At the HSE06 level, a (100)-oriented surface of Cd3Hg2Te5 [Imm2] (9.2 Å thick) shows an electron affinity of 3.85 eV.
According to HSE06, a (110)-oriented surface of Ba2AuCu [Amm2] (9.7 Å thick) (remark: doubtful: it includes the strain energy of another functional's geometry) has a surface energy of 0.42 J/m².
According to LDA, Fe2SiGe [P2_1] has a net moment of 0.51 μB per atom. When FeSi0.5Ge0.5 (alloy, cubic FeSi type, P213) is measured, the saturation moment per atom is 0.1 μB (polycrystal, 5 K, spontaneous moment, SQUID magnetometry).
At the PET-OMat-S (machine-learned potential) level, NiGe4 [P4/nbm] shows an energy of formation of -0.03 eV per atom.